Calculations on B substituting for C in LiCO2 [P21/c] (1 in 8) with DD-RSH-CAM yield a calculated HOMO-LUMO gap of 5.675 eV, a total spin moment ms of the cell of 1 Bohr magnetons and a max. atomic spin moment ms of 0.225 Bohr magnetons.
Calculations on In₅AlPSb₅ [P1] with AM05 yield a calculated HOMO-LUMO gap of 0.034 eV.